Computed values

DFT-HSE06 predicts that H on Se's site in As2Se3 (C2/m) (on the 4i site with 3 As neighbours at a mean 2.64 Å) has a shortest H–As bond length, q = +1 of 1.55 angstrom, a H displacement from the ideal lattice site, charge state +1 of 1.01 angstrom, a shortest H–As bond length, q = -1 of 1.54 angstrom and a H displacement from the ideal lattice site, charge state -1 of 1.09 angstrom.